compound  symmetry  system  functional  remark  result
amorphous In-Ga-Zn oxide (In:Ga:Zn = 2:2:1)  -  Ga atom (bonded to 4 O at 1.83 to 1.86 Å), defect-free, quenched sample 2  LAK on r²SCAN geometries  such values missed their lab check; a learned potential made the glass; the sign means little, as η is near 1  quadrupole coupling C_Q of ⁷¹Ga 13.8 MHz
the reaction Mo((CH3)3CN)(N(CH3)2)2* → Mo(N(CH3)2)2* + (CH3)3CN* on Mo(321)  -  -  harmonic transition-state theory on RPBE//rev-vdW-DF2  -  log10 of the forward rate constant in s⁻¹ (200 °C) 9.9; log10 of the forward rate constant in s⁻¹ (300 °C) 10.4; log10 of the forward rate constant in s⁻¹ (400 °C) 10.7; log10 of the backward rate constant in s⁻¹ (300 °C, per site at unit coverages) -0.6
a-InGaZnO4 at a low density of 5.53 g/cm³  -  O atom (bonded to 3 In and 1 Zn; 3.37 Å from the defect) at an O vacancy (charge +2; the missing O was bonded to 1 In, 1 Ga and 1 Zn; nearest metals Zn at 2.4 Å, In at 2.5 Å, Ga at 2.7 Å, Zn at 3.0 Å and In at 3.2 Å)  LAK on r²SCAN geometries  such values missed their lab check; a learned potential made the glass  quadrupole coupling C_Q of ¹⁷O -1.66 MHz
Li8 Pb3  #166  r2SCAN structure  PBEsol + Boltzmann transport with a constant mean free path  the same calculation in r2SCAN missed its lab check; so anisotropic that a polycrystal's value can lie far from the mean  apparent carrier density from the size of the mean Hall coefficient at 295 K 2.94 ×10²² cm⁻³; Hall mobility at 295 K per nm of mean free path 0.897 cm²/(V s)